First-principles data

We ran HSE06 on a near-interface O vacancy complexed with 2 H atoms at o-Hf$_{0.5}$Zr$_{0.5}$O$_2$(100)/a-Al$_2$O$_3$ (distance from interface 1 into the amorphous Al$_2$O$_3$: 0.7 Å) (remark: one site in one model; this method missed its lab check) and found that its isotropic 91Zr hyperfine splitting constant of the atom bearing the most spin density, in the +1 charge state is 59.0 MHz.